{"compound": "FeSi-type chromium monosilicide", "system": "+1.5% biaxial strain in the (111) plane", "method": "DFT (r2SCAN)", "energy relative to the unstrained cell [meV/atom]": 7.139, "mean in-plane stress, positive in tension [GPa]": 6.148}